## PtPd2Ge4 (space group R-3m)
PET-MAD-S 1.6 (machine-learned potential) results
volume: 18 Å³ per atom

## MgTi3Co4 (space group R-3m), Ti_Mg⁰, 32-atom cell, from the pure elements
DFT (PBEsol) results
formation enthalpy: -0.6 eV

## inverse spinel dicobalt titanate (space group Imma), Zr_Ti, 1 in 4
r2SCAN meta-GGA results
remark: not the ground state
substitution energy: -0.5 eV

## Sc8Ta (space group I4/mmm), (001) surface plane, 4.5 Å film
HSE03 results
DOS within ~0.2 eV of EF: 1.397 states/eV per atom

## TaSn3S6Se2, V_S⁰ (site 3 of 6) in a sheet, 36-atom cell, from the pure elements
HSE06 hybrid DFT results
remark: doubtful: it includes the strain energy of another functional's geometry
formation enthalpy: 1.7 eV

## Sr3Pd6Sn3AsP2 (space group Fmm2)
PBEsol+DMFT results
largest persistent d-electron local moment in the paramagnet: 0.021 μB
largest equal-time local magnetic moment of any d shell: 0.680 μB
mass enhancement m*/m: 1.012

## Ba8Rh3Ag (space group R-3m), neutral Ag-on-Rh antisite, 24-atom cell, from the pure elements
DFT (PBEsol) results
formation enthalpy: 0.0 eV

## wurtzite-stannite CZGS (space group Pmn2_1), Ga_Zn, 25% Ga
PBEsol+D3 results
theoretical energy gap between occupied and unoccupied states: 0.000 eV